Formula, Space group, System, Theory, Remark, Result
HfSiO4, "I4_1/amd, No. 141", "boron–hydrogen complex (B_Si–H_i), charge +1, spin 1/2, about C1 symmetry, nucleus: O with 1 Si at 1.63 Å and 2 Hf at 2.09 to 2.33 Å, 2.87 Å from the atom with the most spin", HSE06, -, isotropic hyperfine parameter a for ¹⁷O -3.51 MHz; ¹⁷O dipolar hyperfine coupling T (A∥ = a_iso + 2T) -3.28 MHz; spin density integrated over the atom's Voronoi cell 0.017 electrons; atomic s spin population ρs (PAW sphere) 0.001 electrons; site-projected net spin of p character (PAW sphere) 0.015 electrons
the reaction Ru(acac)3* → Ru(CH3C(O)CHC(CH2)O)(acac)2* + H* on Ru(0001) precovered with 23.9 B per nm², -, "1.59 nm² cell, acac: acetylacetonate", harmonic transition-state theory on optB88-vdW//rev-vdW-DF2, "the same calculation in rev-vdW-DF2 missed its lab check on clean surfaces' barriers; the surface itself rearranges; the layer rearranges into a lower form than its reference; the search may have missed a lower arrangement of the layer; may be too fast, as any rise to the separated fragments isn't counted", "log10 of the rate constant of the forward reaction in s⁻¹ at 200 °C 1.3; log10 of the rate constant of the forward reaction in s⁻¹ at 300 °C 3.3; log10 of the rate constant of the forward reaction in s⁻¹ at 400 °C 4.8; log10 γ at 300 °C, γ = reaction probability per gas-surface collision -2.1"
In2O3 (amorphous), -, "In atom (bonded to 6 O at 2.05 to 2.46 Å), defect-free quenched configuration #7", HSE06 on r²SCAN geometries, "such values missed their lab check, which had only other elements; a learned potential made the glass; the sign means little, as η is near 1", quadrupole coupling constant C_Q of ¹¹⁵In 121 MHz
regular In-O bond in the near-interface region of Al2O3 on the cation-terminated (001) surface of In0.5Ga0.5As, -, "0.5 Å into the amorphous Al2O3 from interface 1, the upper cation-terminated (001) face of In0.5Ga0.5As against Al2O3, total charge 0, reaction: In-O + H2O → In-OH + H-O", HISS, one path at one site in one model; the products have a lower arrangement; not checked against measurements, "FS energy referenced to the separated reactants, neutral site and gas-phase H2O 0.35 eV"
bare AlN(10-10), -, "surface N atom (bonded to H and 3 Al; level with the adsorbate-free surface's top heavy atom) beside reacted AsH3 (split into AsH2 (on Al) and H (on N)), coverage 1.08 per nm²", r²SCAN on r²SCAN+rVV10 geometries, other products may be lower, "ground-state QTAIM charge of N -2.04 e; Bader charge on N in the core-hole state, including the charge of the hole -1.62 e"
Cl-terminated Si(100)-(2×1) (one Cl per dimer atom), -, "surface Cl atom (with no bond; accepting an H bond from N; 1.0 Å below the adsorbate-free surface's top heavy atom) beside reacted tBuNH2 (bonded to the surface, from which Cl came loose), coverage 0.85 × 10¹⁴ cm⁻²", r²SCAN+rVV10, other products may be lower, "length of the hydrogen bond accepted from nitrogen, measured between H and the acceptor 2.09 Å"
bixbyite Sc2O3, -, "magnesium–vacancy complex (Mg_Sc–Va_O), charge +1, on the Sc site with 6 O at 2.08 to 2.16 Å, atom: O with 3 Sc at 2.06 to 2.14 Å and 1 Mg at 2.11 Å, 2.1 Å from the defect", r²SCAN, -, O Bader charge q (ground state) -1.44 e; shift in the QTAIM atomic charge of O from its value in the defect-free crystal -0.06 e
an O vacancy with added F near the interface of amorphous Al2O3 on amorphous SiO2, -, 0.5 Å into the amorphous Al2O3 from interface 2, r²SCAN, one site in one model; not checked against measurements, "binding energy (positive if bound) relative to interstitial F 5.1 Å into the amorphous Al2O3, Fermi level at the CBM of amorphous Al2O3 -0.55 eV"
"p(2×2)-O/Ir(111) (0.25 ML, fcc hollow)", -, "Cl atom (bonded to Ga; one of 2 alike) of intact adsorbed GaCl3, coverage 0.98 × 10¹⁴ cm⁻²", r²SCAN ΔSCF on r²SCAN+rVV10 geometries, "its lab check passed, but had no case like this; at best metastable, as a reacted form is lower", "Cl 2p3/2 core-level binding energy (CLBE, Fermi-level reference, aligned to one measured peak) 198.42 eV"
amorphous In-Ga-Zn oxide (In:Ga:Zn = 1:3:6), -, "H atom (neighbours Ga at 1.69 Å (which has 3 O), Zn at 1.76 Å (3 O); nearest O at 2.62 and 2.73 Å) at an O vacancy holding one H (charge 0; as H on metal; the missing O was bonded to 1 In, 1 Ga and 2 Zn; nearest metals Ga at 1.9 Å, Zn at 2.0 Å, Zn at 2.3 Å, In at 2.8 Å and Ga at 3.6 Å)", LAK on r²SCAN geometries, not checked against measurements; a learned potential made the glass; it may ionize in a larger cell; this form is never the stable one in HSE06, isotropic part of the ¹H hyperfine tensor 14.6 MHz; smallest-magnitude principal value of the ¹H hyperfine tensor 12.1 MHz; ¹H hyperfine interaction along the principal axis of second-strongest coupling 12.4 MHz; ¹H A-tensor principal value (largest by absolute value) 19.2 MHz
B-Ta2O5, C2/c, interstitial Ru, HSE06, not converged with the cell's size; a lower state may be missing; less sure for a partly filled d or f shell; a charge may not be stable; an unsure finite-size correction; the carriers may be the host's own; the host's gap is unsure; this method missed its lab check, transition level (+6/+5) above Ev 0.02 eV
amorphous In-Zn oxide (In:Zn = 2:1), -, "96 O atoms, defect-free, quenched sample 5", HSE06 on r²SCAN geometries, such values missed their lab check; a learned potential made the glass, mean absolute ¹⁷O quadrupolar coupling constant C_Q over all sites 2.90 MHz; ⟨abs(C_Q)⟩ of ¹⁷O over the 19 sites with 3 metal–O bonds each 4.71 MHz; ⟨abs(C_Q)⟩ of ¹⁷O over the 74 sites with 4 metal–O bonds each 2.45 MHz; ⟨abs(C_Q)⟩ of ¹⁷O over the 3 sites with 5 metal–O bonds each 2.63 MHz
low-density amorphous structure of InGaZnO4 at 4.75 grams per cubic centimetre, -, "In atom (bonded to 4 O; to 5 O without the defect; 3.68 Å from the defect) at interstitial H (charge +1; as a hydroxyl; nearest metals Ga at 2.4 Å, Zn at 2.6 Å, In at 2.7 Å, Ga at 3.2 Å and Zn at 3.3 Å)", r²SCAN, "such values missed their lab check, which had only other elements; a learned potential made the glass; includes a lasting rearrangement of the glass", quadrupole coupling constant C_Q of ¹¹⁵In 574 MHz; asymmetry parameter η of the electric field gradient tensor 0.21
zinc-blende GaSb, F-43m, "Ga on Sb's site next to a vacancy of Sb, in its lowest form at each charge", HSE06, not checked against measurements, "relaxation volume ΔV_rel of the -1 charge state, Fermi energy at the valence band edge -21.5 Å³; relaxation volume ΔV_rel of the -1 charge state, Fermi energy at the conduction band edge -46.1 Å³; minimum dE_f/dε over defect orientations for biaxial tensile strain in the (001) plane, q = -1, EF at the VBM 44 meV/%; biaxial strain coefficient of the defect formation energy ((001) plane, tensile positive), highest value over all orientations, charge state -1, Fermi energy at the valence-band edge 138 meV/%; strain sensitivity of the defect formation energy under [110] uniaxial tensile stress, signed minimum over orientations (q = -1, Fermi level at VBM) 5 meV/%; max ∂E_form/∂ε for [110] uniaxial stress, tension positive, maximum taken over orientations, charge state q = -1, εF = VBM 129 meV/%"
wurtzite ZnO, -, "lithium–vacancy complex (Li_Zn–Va_Zn), charge -1, spin 1, about C1 symmetry, nucleus: O with 2 Zn at 1.97 Å and 1 Li at 1.99 Å, with the most spin", r²SCAN on HSE06 geometries, -, eQV_zz/h at the ¹⁷O nucleus -12.2 MHz; spin density integrated over the atom's Voronoi cell 0.798 electrons
H at an interstitial site in amorphous In-Ga-Zn oxide (In:Ga:Zn = 4:1:1 at. ratio), -, "EF − E_CBM = 0, Δμ = 0 with respect to ½H2", DD-PBE0, a learned potential made the glass; not checked against measurements, "σ(E_f) over sites, q = +1 0.23 eV"
"elementary step cyclo[CH(CH3)CH2CH2CH2CH2]* → cyclo[C(CH3)CH2CH2CH2CH2]* + H* on Si-terminated HfSi (210), axes b < c < a", -, -, RPBE//rev-vdW-DF2, -, ETS − E(gas-phase reactant) 1.63 eV
GaN(0001) with OH (θ = 0.75) and H2O (θ = 0.25) coadsorbed on separate surface Ga atoms, -, "etch step *Ga + *OH + HF(g) + HF(g) → *Ga-F + HF(g) + H2O(g) (HF turning OH into H2O, with a second HF as the proton's relay), 1.05 nm² surface cell", ωB97M-V//r²SCAN+rVV10, "not checked against measurements; the polar slab has an unscreened field; the surface is metastable, as it has a lower form", "energy of reaction between the separated reactants and the separated products -0.24 eV; ΔE (separated reactants → separated products, best site) -0.31 eV; final-state energy before desorption, relative to the separated reactants -1.15 eV; ΔE_des for both gaseous products 0.90 eV"
non-crystalline In–Ga–Zn oxide with [In]:[Ga]:[Zn] = 5:1:6, -, "O atom (bonded to 3 In and 1 Zn; 2.64 Å from the defect) at interstitial H (charge +1; as a hydroxyl; nearest metals In at 2.6 Å, Zn at 2.7 Å, In at 2.8 Å, In at 2.8 Å and Ga at 2.9 Å)", LAK on r²SCAN geometries, such values missed their lab check; a learned potential made the glass, ¹⁷O C_Q -3.19 MHz
monoclinic ZrO2 of space group P21/c doped with Al at a 6.25% cation-site fraction and Cl at a 3.12% anion-site fraction, -, "no applied stress, one SQS realization with cell contents Zr30Al2O62Cl2", r²SCAN, not checked against measurements, ⟨ε∞⟩ 4.77
"interfacial In dangling bond backed by two P and one O, with F added, in HfO2 on In-terminated InP(001)", -, "1.0 Å into InP from its cation-terminated (001) underside, which forms interface 2 with HfO2", HSE06, "one site in one model; the site was built around H, so may be tight; a lower structure may be missing; the passivant doesn't stay bonded at the defect; the defect moves or rebonds away from this site; its depth differs with its charge; not checked against measurements", "defect passivation energy with a reservoir of F2 molecules and a mid-gap Fermi level in InP (negative for an exothermic reaction) -3.21 eV; passivation energy using HF, liberating 1/2 H2, negative when exothermic, with EF at gap centre of InP -0.31 eV"
Mg3CdTe4, P-43m, "Gd on Mg's site, an ordered alloy", G₀W₀@r²SCAN + r²SCAN+rVV10 relaxation energies, "the carriers may be the host's own; spin-orbit coupling matters here, and is left out; the host's gap may be too narrow; not converged with the cell's size; not checked against measurements; 4f levels left out", transition level (+1/-1) above Ev 2.83 eV
a (111) superlattice of perovskite CaTiO3 and CaZrO3, -, "1 and 1 cation planes in turn, stress-free, space group P21/c, pseudocubic axes a ≤ b ≤ c, single domain at 0 K and fixed strain", GGA-PBEsol, the same calculation in r2SCAN+rVV10 missed its lab check; r2SCAN+rVV10 overestimates undoped CaTiO3's permittivity, average static dielectric constant 62.7; static permittivity ε⊥ perpendicular to the layers 61.4; static dielectric tensor component εaa 70.9; static dielectric tensor component εbb 58.7; εc(0) 58.7
solid Na(C10H20O5)(hfac) (C10H20O5 has SMILES C1COCCOCCOCCOCCO1), -, "molecular crystal, P-1, Z = 2 (primitive cell), ordered model of the disordered structure", r²SCAN-D4//rev-vdW-DF2, the same calculation in rev-vdW-DF2 missed its lab check on differences between like compounds, static sublimation energy without vibrational contributions 140.7 kJ mol⁻¹; ΔH_sub(298 K) 134.3 kJ mol⁻¹; ΔE_disp (D4 part of the static sublimation energy) 75.0 kJ mol⁻¹